Task: estimate the LDA result for BeCs4As2 (R-3m).
Answer: volume per atom 39.0 A^3/atom

Q: What does r2SCAN+SOC give for Au4HfY (P4/mmm)?
A: The E_f is -0.79 eV/atom.

Q: What does PBEsol give for GeSe2 (I-42d) (-3% biaxial strain parallel to (110))?
A: The lowest Γ-point phonon frequency excluding acoustic modes (imaginary reported as negative) is 45.89 1/cm, the average electronic part of the relative permittivity is 8.412 and the polarization-averaged long-wavelength refractive index is 2.900.
In experiments on unstrained GeSe2 (phase not stated), the refractive index is 2.83 (at 589 nm, middle principal value).

Q: What does HSE06 give for Pd3Zn (P-6m2)?
A: The E_f is -0.35 eV/atom.

Q: What does PBEsol give for ordered Mg0.5Cd0.5S0.5Se0.5 (P3m1) (+1% biaxial strain parallel to (0001)) (remark: doubtful)?
A: The static dielectric constant κ is 8.6.

Task: estimate the MACE-MPA-0 (machine-learned potential) result for FeSrN (P4/nmm) (remark: doubtful: it relaxed to a cell whose proportions differ from the given one's by over 8%; without LO-TO splitting).
Answer: highest phonon wavenumber at q = 0 (without LO–TO splitting) 674 1/cm

Task: estimate the PET-OMat-S (machine-learned potential) result for CuRu2NbTa2 (P4mm) (remark: doubtful: it relaxed to a cell whose proportions differ from the given one's by over 8%).
Answer: shear modulus (VRH average) 55.33 GPa, VRH Young's modulus 152.9 GPa, c11 268.5 GPa, c12 193.8 GPa, c13 196.0 GPa and c33 232.2 GPa

Task: estimate the PBEsol result for Cr3Si-type PtV3 (uniaxial [110] strain of +0.75%).
Answer: lowest Γ-point phonon frequency excluding acoustic modes (imaginary reported as negative) 89.95 1/cm